First-principles data

ZnCrTi(PO4)3 (R3c)
functional: r2SCAN+U and HSE06
static dielectric constant ε0: 10.6